ωB97M-V//PBE0-D3(BJ) run on the gas-phase reaction Ga(NMe2)(OiPr)2 → Ga(OiPr)2 + NMe2 (remark: not checked against measurements) finished: BDE at 298 K = 304.2 kJ/mol, reaction Gibbs energy, Δ_rG, at T = 298 K and p = 1 bar = 249 kJ/mol, reaction Gibbs energy, Δ_rG, at T = 500 K and p = 1 bar = 211 kJ/mol, reaction Gibbs energy, Δ_rG, at T = 700 K and p = 1 bar = 173 kJ/mol
r2SCAN-D4//PBE0-D3(BJ) run on gas-phase reaction Sn(NMe2)4 → Sn(NMe2)3 + NMe2 (remark: not checked against measurements) finished: BDE at 298 K = 179.6 kJ/mol
PBE0-D3(BJ) run on gas-phase reaction BBr3 → BBr2 + Br (remark: not checked against measurements) finished: BDE at 298 K = 405.6 kJ/mol, reaction entropy at a temperature of 298 K and a pressure of 1 bar = 144 J/(mol K)
CCSD(T)//PBE0-D3(BJ) run on gas-phase reaction WCp(CO)2(NO) → WCp(CO)(NO) + CO (remark: a ground state's spin is unsure) finished: BDE at 298 K = 240.3 kJ/mol
ωB97M-V//PBE0-D3(BJ) run on gas-phase reaction AuMe(N2) → AuMe + N2 (remark: this method missed its lab check) finished: BDE at 298 K = 54.3 kJ/mol, reaction Gibbs energy, Δ_rG, at T = 298 K and p = 1 bar = 14 kJ/mol, reaction Gibbs energy, Δ_rG, at T = 500 K and p = 1 bar = -14 kJ/mol, reaction Gibbs energy, Δ_rG, at T = 700 K and p = 1 bar = -41 kJ/mol
CCSD(T)//PBE0-D3(BJ) run on the gas-phase reaction Ir(allyl)(C2H4)2 → Ir(C2H4)2 + allyl (remark: not checked against measurements; the program warned about an electronic state) finished: BDE at 298 K = 281.6 kJ/mol
r2SCAN-D4//PBE0-D3(BJ) run on gas-phase reaction Sn(NMe2)3 → Sn(NMe2)2 + NMe2 (remark: not checked against measurements) finished: BDE at 298 K = 87.0 kJ/mol
ωB97M(2)//PBE0-D3(BJ) run on gas-phase reaction Zr(NMe2)3(OEt) → Zr(NMe2)3 + OEt (remark: not checked against measurements) finished: BDE at 298 K = 485.3 kJ/mol
ωB97M-V//PBE0-D3(BJ) run on the gas-phase reaction SiH3(SH) → SiH3 + SH (remark: not checked against measurements) finished: BDE at 298 K = 371.7 kJ/mol, reaction Gibbs energy, Δ_rG, at T = 298 K and p = 1 bar = 330 kJ/mol, reaction Gibbs energy, Δ_rG, at T = 500 K and p = 1 bar = 301 kJ/mol, reaction Gibbs energy, Δ_rG, at T = 700 K and p = 1 bar = 273 kJ/mol
r2SCAN-D4//PBE0-D3(BJ) run on gas-phase reaction La(SMe)3 → La(SMe)2 + SMe (remark: not checked against measurements) finished: BDE at 298 K = 367.7 kJ/mol
PBE0-D3(BJ) run on gas-phase reaction Ti(NHtBu)4 → Ti(NHtBu)3 + NHtBu (remark: not checked against measurements) finished: BDE at 298 K = 326.7 kJ/mol, reaction entropy at a temperature of 298 K and a pressure of 1 bar = 207 J/(mol K)
CCSD(T)//PBE0-D3(BJ) run on gas-phase reaction Ru(C2H4)(CO)4 → Ru(CO)4 + C2H4 finished: BDE at 298 K = 126.0 kJ/mol
CCSD(T)//PBE0-D3(BJ) run on gas-phase reaction Ru(CO)4(NH3) → Ru(CO)4 + NH3 finished: BDE at 298 K = 86.5 kJ/mol
PBE0-D3(BJ) run on gas-phase reaction MoCl5(hmds) → MoCl5 + hmds, hmds: bis(trimethylsilyl)amido (remark: not checked against measurements) finished: BDE at 298 K = 138.1 kJ/mol, reaction entropy at a temperature of 298 K and a pressure of 1 bar = 230 J/(mol K)
PBE0-D3(BJ) run on gas-phase reaction Zn(MeCp)2 → Zn(MeCp) + MeCp (remark: not checked against measurements) finished: BDE at 298 K = 234.2 kJ/mol, reaction entropy at a temperature of 298 K and a pressure of 1 bar = 185 J/(mol K)
CCSD(T)//PBE0-D3(BJ) run on the gas-phase reaction B(tBu)Cl2 → BCl2 + tBu (remark: not checked against measurements) finished: BDE at 298 K = 405.9 kJ/mol
PBE0-D3(BJ) run on gas-phase reaction In(iPr-amd) → In + iPr-amd, iPr-amd: N,N'-diisopropylacetamidinato (remark: not checked against measurements; spin-orbit coupling is treated only roughly) finished: BDE at 298 K = 308.0 kJ/mol, reaction entropy at a temperature of 298 K and a pressure of 1 bar = 130 J/(mol K)
ωB97M(2)//PBE0-D3(BJ) run on gas-phase reaction GeF4(NMe3) → GeF4 + NMe3 (remark: not checked against measurements) finished: BDE at 298 K = 93.6 kJ/mol
ωB97M(2)//PBE0-D3(BJ) run on the gas-phase reaction GaCl2(hfac) → GaCl2 + hfac, hfac: hexafluoroacetylacetonato (remark: not checked against measurements) finished: BDE at 298 K = 436.2 kJ/mol
ωB97M-V//PBE0-D3(BJ) in PySCF run on gas-phase reaction MgBr2 → MgBr + Br (remark: not checked against measurements) finished: BDE at 298 K = 398.9 kJ/mol
CCSD(T)//PBE0-D3(BJ) run on gas-phase reaction HfCl4(NH2Me) → HfCl4 + MeNH2 (remark: not checked against measurements) finished: BDE at 298 K = 109.6 kJ/mol
ωB97M(2)//PBE0-D3(BJ) run on the gas-phase reaction TaCl4(OPh) → TaCl4 + OPh (remark: not checked against measurements) finished: BDE at 298 K = 322.8 kJ/mol
ωB97M(2)//PBE0-D3(BJ) run on gas-phase reaction NbF4(NCO) → NbF4 + NCO (remark: not checked against measurements) finished: BDE at 298 K = 376.9 kJ/mol
PBE0-D3(BJ) run on gas-phase reaction Ta(SiH3)Cl4 → Ta(SiH3)Cl3 + Cl finished: BDE at 298 K = 376.3 kJ/mol, reaction entropy at a temperature of 298 K and a pressure of 1 bar = 140 J/(mol K)
CCSD(T)//PBE0-D3(BJ) run on the gas-phase reaction In(tBu)3 → In(tBu)2 + tBu (remark: not checked against measurements) finished: BDE at 298 K = 211.3 kJ/mol
ωB97M-V//PBE0-D3(BJ) run on the gas-phase reaction W(PF3)3 → W(PF3)2 + PF3 (remark: this method missed its lab check) finished: BDE at 298 K = 261.8 kJ/mol, reaction Gibbs energy, Δ_rG, at T = 298 K and p = 1 bar = 196 kJ/mol, reaction Gibbs energy, Δ_rG, at T = 500 K and p = 1 bar = 150 kJ/mol, reaction Gibbs energy, Δ_rG, at T = 700 K and p = 1 bar = 104 kJ/mol
CCSD(T)//PBE0-D3(BJ) run on gas-phase reaction GaH2(hmds) → GaH2 + hmds, hmds: bis(trimethylsilyl)amido (remark: not checked against measurements) finished: BDE at 298 K = 416.5 kJ/mol
ωB97M-V//PBE0-D3(BJ) run on gas-phase reaction WCl3(NH2)3 → WCl2(NH2)3 + Cl finished: BDE at 298 K = 210.1 kJ/mol, reaction Gibbs energy, Δ_rG, at T = 298 K and p = 1 bar = 167 kJ/mol, reaction Gibbs energy, Δ_rG, at T = 500 K and p = 1 bar = 138 kJ/mol, reaction Gibbs energy, Δ_rG, at T = 700 K and p = 1 bar = 108 kJ/mol
PBE0-D3(BJ) run on the gas-phase reaction InCp → In + Cp (remark: not checked against measurements; spin-orbit coupling is treated only roughly) finished: BDE at 298 K = 304.6 kJ/mol, reaction entropy at a temperature of 298 K and a pressure of 1 bar = 148 J/(mol K)
r2SCAN-D4//PBE0-D3(BJ) run on the gas-phase reaction SiMe3(acac) → SiMe3 + acac, acac: acetylacetonato (remark: not checked against measurements) finished: BDE at 298 K = 383.2 kJ/mol
ωB97M(2)//PBE0-D3(BJ) run on gas-phase reaction SiH3(OEt) → SiH3 + OEt (remark: not checked against measurements) finished: BDE at 298 K = 462.9 kJ/mol
CCSD(T)//PBE0-D3(BJ) run on gas-phase reaction Zr(GeH3)Cl3 → ZrCl3 + GeH3 (remark: not checked against measurements) finished: BDE at 298 K = 230.0 kJ/mol